compound & space group & method & remark & CBM effective mass [m_0] \\
\hline
Ba2MgO3 & P-3m1 & r2SCAN meta-GGA & - & 0.58 \\
Zn$_4$RbP$_2$As & P4/mmm & r2SCAN+SOC & - & 0.22 \\
Al$_2$GaAs$_2$Sb & P3m1 & sX-LDA & - & 0.09 \\
MgAl2Te4 & P-42m & r2SCAN meta-GGA & doubtful & 0.23 \\